Crystal, Space group, Case, Method, Result
ZrAuAl, F-43m, -, LDA, formation energy from the elements -0.65 eV atom⁻¹
Sn3Ge8Pb, P3m1, "(11-20)-plane biaxial strain: -2.25%, cell clamped out of plane", MACE-MPA-0 (machine-learned potential), strain energy 12.42 meV/atom; mean in-plane stress (negative in compression) -3.448 GPa